Calculations on the reaction CH3OH* → CH3O* + H* on Rh(111) precovered with 1.9 acac per nm² (1.57 nm² cell, acac: acetylacetonate) with r²SCAN+rVV10//rev-vdW-DF2 (remark: the same calculation in rev-vdW-DF2 missed its lab check on clean surfaces' barriers; the barrier may be too high, as the path starts above the reactants' lowest state; the slab's lower magnetic state isn't used; the clean surface's cell may differ in width) yield a ΔΔE_TS (covered − clean, each vs. gas phase) of -0.03 eV.
With rev-vdW-DF2, we obtain for the reaction CH3CH2OH* → CH3CHOH* + H* on Mo(110) precovered with 2.9 (CH3)3CN per nm² (1.75 nm² cell) (remark: this method missed its lab check on clean surfaces' barriers; the clean surface's cell may differ in width) a ΔΔE_TS (covered − clean, each vs. gas phase) of 0.38 eV.